compound	space group	case	theory	remark	result
the gas-phase dissociation SbF5 → SbF4 + F	-	-	r²SCAN-D4//ωB97X-D3(BJ)	not checked against measurements	bond dissociation energy (BDE) at 0 K 4.14 eV
gaseous SiH3OO	-	name: silylperoxyl radical	B2GP-PLYP-D3(BJ)//ωB97X-D3(BJ)	not checked against measurements	ionization energy without geometry relaxation 10.48 eV; vertical electron affinity 1.12 eV; EA_ad (rearranged anion structure) 2.62 eV; vertical detachment energy of the rearranged anion 3.97 eV
removal of one neutral chlorine atom from gaseous SiHFCl⁻ to leave SiHF⁻	-	-	ωB97M-V//ωB97X-D3(BJ)	not checked against measurements	dissociation energy D_0 4.81 eV
dicobalt hexacarbonyl tert-butylacetylene adsorbed on Ir(111), with a quarter layer of O in fcc hollows (2×2)	-	molecular adsorbate, areal density 0.98 nm⁻²	r²SCAN+rVV10	at best metastable, as a reacted form is lower in r2SCAN+rVV10	net charge of the adsorbed species by Bader partitioning 0.20 e; ΔWF on adsorption -1.04 eV
non-crystalline Si₃N₄ with 4.3 surface NH₂ and 4.3 surface NH per square nanometer	-	reaction [C4H10O3Si]H* + MoO2Cl2 → [C4H10O3Si]MoO2Cl* + HCl at a full inhibitor layer of butyltrihydroxysilane (bound by Si(nBu)(OH)3 + NH2* → SiC4H11O3* + NH3; 3.4 per nm²), 1.16 nm² surface unit cell	HSE06-D3(BJ)//r²SCAN+rVV10	not checked against measurements; an unconfirmed saddle; its edge-sharing tetrahedra may be unusually reactive; one patch of a glass that a learned potential made; the slab has a lower form	ETS relative to the separated reactants 0.09 eV; transition-state energy relative to the adsorbed state 0.67 eV
bcc W(110) slab with one H adsorbate atom per surface supercell	-	114 Å² surface supercell	LAK + Boltzmann transport	the same calculation in r2SCAN missed its lab check	diffusivity of surface scattering, 1 - p (0 if perfectly specular) 0.073; Δρ·d per surface, thick-film limit, averaged over current directions 1.20 μΩ cm nm; thickness-normalized surface resistivity contribution, Δρ·t per surface, thick film, [001] current direction 1.38 μΩ cm nm; thickness-normalized surface resistivity contribution, Δρ·t per surface, thick film, [11̄0] current direction 1.02 μΩ cm nm; σ_diff per defect 5.1 Å²; defect-induced increase in the resistivity-thickness product, scaled to a defect density of 1 nm⁻² 0.84 μΩ cm nm
H-covered Si(001)-2×1	-	reaction GeH3SiH3(g) + H* → SiH3* + GeH4(g) (exchange with a surface group; the two bonds swap partners) at a surface Ge atom next to Ge, 2.36 nm² cell	RPBE//r²SCAN+rVV10	not checked against measurements	barrier height ΔE‡ referenced to the adsorbed reactant state 1.97 eV; TS energy relative to isolated reactants 2.36 eV; activation barrier for the reverse reaction, starting from the adsorbed products 2.23 eV; overall barrier height including desorption, max(Ej − Ei) over all states i and later states j 2.36 eV
Ir(C₂H₄)₂(ads) on IrSi(011) (b < a < c setting) with outermost Si layer	-	-	rev-vdW-DF2	this method missed its lab check	reaction energy of formation from solid iridium, gaseous CH₄ and gaseous H₂ 2.85 eV
gaseous TiHF⁻	-	doublet, anion of: fluorohydridotitanium	ωB97X-D3(BJ)	a ground state's spin is unsure	net Hirshfeld charge on the Ti atom -0.37 e; net Hirshfeld charge on the H atom -0.27 e; net Hirshfeld charge on the F atom -0.36 e; Hirshfeld Nα − Nβ for the Ti atom 1.02; Hirshfeld Nα − Nβ for the H atom -0.02; Hirshfeld Nα − Nβ for the F atom 0.01
free pair of neutral germanium and selenium atoms	-	lowest-lying state found, unrestricted orbitals	scalar-relativistic r²SCAN	-	⟨S²⟩(R = 2 Å) 0.00
wurtzite GaN	-	substitutional scandium on the gallium site complexed with hydrogen at an interstitial site, total magnetic moment 1 μB for q = 0 and 0 μB for q = -1	DD-r²SCAN	one charge is never the lowest (negative U); the pair isn't bound at some charges; such values missed their lab check	vertical emission energy for radiative electron capture at charge state 0 0.74 eV; vertical photoionization energy for electron emission from charge state -1 2.72 eV; Eem for hole capture at q = -1 (vertical, if radiative) 0.97 eV; vertical optical transition energy for hole ionization at q = 0 2.95 eV
unsupported (101) nanosheet comprising 8 cationic layers of orthorhombic Pca21-ZrO₂	-	polar axis along c, 1 H₂O adsorbed on each surface and 1 H⁺ transferred from the positive to the negative surface per 37 Å² cell	r²SCAN+rVV10	not checked against measurements; sensitive to the arrangement of H	difference in vacuum energy level, positively poled face minus negatively poled face -0.43 eV; IP − IP_bare (each from the bulk valence band edge and averaged over both faces) -0.34 eV
amorphous In-Zn oxide (In:Zn = 1:3)	-	O atom (of a hydroxyl; neighbours Zn at 1.94 Å (which has 4 O), Zn at 1.97 Å (4 O), Zn at 2.09 Å (4 O); H at 1.015 Å; 1.02 Å from the defect) at interstitial H (charge +1; as a hydroxyl; nearest metals Zn at 2.4 Å, Zn at 2.5 Å, Zn at 2.5 Å, Zn at 2.5 Å and In at 2.6 Å)	HSE06 ΔSCF on r²SCAN geometries	a learned potential made the glass; without the cell's charged background, about 0.2 eV higher per unit of positive charge	O 1s chemical shift in binding energy, referenced to the average of all O sites in the defect-free film 1.65 eV
amorphous GaZnO_x (Ga/Zn = 1/5)	-	Zn atom (bonded to 3 O; 3.61 Å from the defect) at interstitial H (charge -1; as H on metal; nearest metals Zn at 1.6 Å, Zn at 1.7 Å, Zn at 3.2 Å, Zn at 3.2 Å and Zn at 3.2 Å)	r2SCAN	not checked against measurements; a learned potential made the glass; usually not the lowest form at this charge; without the cell's charged background, about 0.2 eV higher per unit of positive charge; with the core hole its sign may differ	initial-state Zn 1s core-level binding energy shift relative to the Zn average in the defect-free film 0.57 eV; initial-state Zn 1s core-level binding energy shift relative to the same atom in the defect-free structure 0.02 eV
the reaction Ta(CH3)2NCl2* → Ta(CH3)2Cl2* + N* on N-terminated ε-TaN(10-11)	-	-	r²SCAN+rVV10//rev-vdW-DF2	this method puts whole depositions too far uphill	reaction energy with each species adsorbed separately 0.42 eV
cubic O₃Y₂	Ia3̄	oxygen self-interstitial complexed with the oxygen self-interstitial, minimum-energy configuration at every charge state	HSE06	the pair may not be bound; the supercell may bias an open shell's anisotropy; not checked against measurements	formation energy relative to the unstrained crystal at -1.5% hydrostatic volume strain, charge +2, Fermi energy at the valence band edge 274 meV; formation energy relative to the unstrained crystal at +1.5% hydrostatic volume strain, charge +2, Fermi energy at the valence band edge -273 meV; ΔEf at -2% biaxial strain in the (001) plane, lowest-energy defect orientation, q = +2, EF = E_VBM 359 meV; ΔEf at +2% biaxial strain in the (001) plane, lowest-energy defect orientation, q = +2, EF = E_VBM -340 meV; formation enthalpy change of the defect in charge state +2 with uniaxial loading along [110] to -1% strain, preferred orientation, Fermi energy at the valence-band edge 32 meV; formation enthalpy change of the defect in charge state +2 with uniaxial loading along [110] to +1% strain, preferred orientation, Fermi energy at the valence-band edge -133 meV